Within r²SCAN, for the best-conducting or the mean polarisation, Y₂MgAl₃ (R3̄m, no. 166) (remark: above a zero of ε1 at 1.24 eV that is too damped to count) is found to have a lowest plasmon energy for the most conductive or the average polarisation of 13.77 eV.